Calculated properties

Compound; Space group; Functional; Remark; Result
Ba1 F6 Pb1 Sr1; Imm2; PBEsol; -; average volume per atom 17.5 Å^3/atom
chlorine; Cmce; LDA; doubtful: it includes the strain energy of another functional's geometry; energy difference ΔE with respect to the P21/c phase -6.36 meV/atom